First-principles data

HSE06-D3(BJ)//r²SCAN+rVV10 gives the reaction Zn(C2H5)2(g) → ZnC2H5* + C2H5* (dissociative adsorption; ZnC2H5 goes to the N rest atom and C2H5 to the Al adatom) at an adatom and the nearest rest atom (bare Al and bare N) on bare AlN(000-1)-2×2 surface with Al adatoms (A = 1.00 nm² per surface cell) (remark: not checked against measurements) a reactant adsorption energy (negative if bound) of -2.72 eV and an overall reaction energy, from the separated reactants to the product of -3.86 eV.

rev-vdW-DF2//r²SCAN+rVV10 gives the reaction OH* + phenol → OPh* + H2O (surface group's replacement) on hydroxylated anatase TiO2(001) with 4.7 terminal OH/nm² (A = 1.28 nm² per surface cell) (remark: not checked against measurements) a reactant adsorption energy (negative if bound) of -0.81 eV, a reaction energy ΔE, separated reactants → separated products of -0.19 eV, a reaction energy excluding product desorption (separated reactants to adsorbed products) of -0.39 eV and an energy required to desorb the gaseous product of 0.19 eV.

rev-vdW-DF2//r²SCAN+rVV10 gives the reaction O-H* + AlEt3 → O-AlEt2* + C2H6 (first ligand exchange) on a-InGaZnO4 surface with an areal OH density of 6.9 × 10¹⁴ cm⁻² (in-plane supercell area of 1.16 nm²) (remark: not checked against measurements; one patch of a glass that a learned potential made) an E_ads before reaction (negative = bound) of -1.79 eV, an overall reaction energy ΔE (isolated reactants → isolated products) of -3.04 eV, an energy change on going from infinitely separated reactants to surface-bound products, before any desorb of -3.39 eV and a ΔE_des (gaseous product) of 0.35 eV.

HSE06-D3(BJ)//r²SCAN+rVV10 with a ωB97M-V cluster correction gives the reaction N-SiH(NMe2)2* + NH2 → N-SiH(NH2)(NMe2)* + NMe2 (ligand's substitution by a radical; following N-H* + SiH(NMe2)3 → N-SiH(NMe2)2* + HNMe2; the grafted Si is bonded to one NH of the surface) on β-Si3N4(0001) terminated with 6.0 NH2 and 6.0 NH groups per nm² (A = 1.50 nm² per surface cell) (remark: not checked against measurements; an electron probably moves on adsorption; the surface has already gained unpaired spins) a reactant adsorption energy (negative if bound) of -0.31 eV.